Computed values

HfCaNa$_2$Te$_4$ in P2/m, -2.4% biaxial strain in the (001) plane by r²SCAN → strain energy 8.175 meV per atom, average in-plane stress (tensile positive) -1.838 GPa
Hf₃SrBaSe₈ in Cm, keeping the BaSrHf₃S₈ lattice by r²SCAN → lowest optical-branch frequency at the BZ center (negative for an imaginary mode) 47.00 1/cm
ZnRuNa$_2$C$_6$N$_6$ in Fm$\bar{3}$m by LDA → hole effective mass (harmonic mean over directions) 1.971 m_0
SeS in P1 by rVV10 (remark: doubtful: it relaxed to a cell whose proportions differ from the given one's by over 8%; without LO-TO splitting) → top zone-centre optical mode 392 1/cm
Al$_3$CuRu$_2$ in P3m1, on the lattice of Ag2CuAl3 by optB88-vdW → electronic DOS in a window of about ±0.2 eV centered on the Fermi energy 0.695 states/eV per atom
Bi$_4$SnS$_7$ in P$\bar{3}$m1, -2.4% uniaxial strain along [11-20] by rVV10 → strain energy 3.343 meV per atom, applied uniaxial stress (σ > 0 for tension) -1.694 GPa
Al$_2$CuPt in Fm$\bar{3}$m by PBEsol → volume 13.6 Å^3/atom
NiAs-type ScTe by PBEsol → volume 24.6 Å^3/atom
SnCGeSi$_5$ in Pmm2 by PET-MAD-S 1.6 (machine-learned potential) → volume 19.1 Å^3/atom
Sc$_4$S$_7$O in Cm by PBEsol → average electronic part of the relative permittivity 9.137, zero-frequency electronic refractive index (directional average) 3.023
SnInRu$_2$ in P4/mmm by r²SCAN (remark: doubtful) → average band velocity magnitude at E$_F$ 6.292 10⁵ m/s
NaBaLaBr6 in P3 by HSE06 → bulk modulus 29 GPa
cubic double perovskite WZnBa$_2$O$_6$, +3.6% biaxial strain in the (110) plane by HSE06 (remark: doubtful: two programs disagree under PBEsol) → lowest optical-branch frequency at the BZ center (negative for an imaginary mode) -46.62 1/cm
AuInSb2 in P4mm by HSE06 → formation energy from the elements 0.14 eV/atom
Rb2LaScS4 in P2/m by r²SCAN (remark: doubtful) → electron band mass 0.74 m_0
AlCo$_2$Si in Fm$\bar{3}$m, +1.6% biaxial strain in the (110) plane, other dimensions held by HSE06 → theoretical band-gap energy 0.00 eV